Calculated properties

We ran DFT (PBE) on B6N3SbP2 (P31m, trigonal) (remark: doubtful: the cell and its end members may not have kept one structure) and found that its energy of mixing from B2NP and B2NSb in the P3m1 structure is 45.68 meV/atom.